In7P8S32Tl [P2] was studied in HSE06+D3, where its computed band gap with spin-orbit coupling equals 2.93 eV, its density equals 3.41 g/cm³ and its energy above competing phases equals 14 meV/atom.
Ga3Li2Mg6NaTe12 [I-42m] was studied in HSE06, where its computed band gap with spin-orbit coupling equals 2.46 eV.
Y4Ta12O35S [Cm] was studied in r2SCANh, where its computed band gap with spin-orbit coupling equals 2.92 eV.
Within r2SCAN+U, F16La15Ni8O24Sr [P1] is found to have a computed band gap with spin-orbit coupling of 0.07 eV.
HgPt35S36 [Pmmm] was studied in r2SCANh, where its computed band gap with spin-orbit coupling equals 1.30 eV, its density equals 10.06 g/cm³ and its energy above competing phases equals 10 meV/atom.
Al5Cu12In6S24Tl [P1] was studied in r2SCANh, where its computed band gap with spin-orbit coupling equals 1.48 eV, its density equals 4.41 g/cm³ and its energy above competing phases equals 6 meV/atom.
Within HSE06, HgBe7Te8 [P-42m] is found to have a computed band gap with spin-orbit coupling of 1.91 eV.
Within HSE06, O48Pb16PdZr15 [R3] is found to have a computed band gap with spin-orbit coupling of 3.05 eV, a density of 7.99 g/cm³ and an energy above competing phases of 58 meV/atom.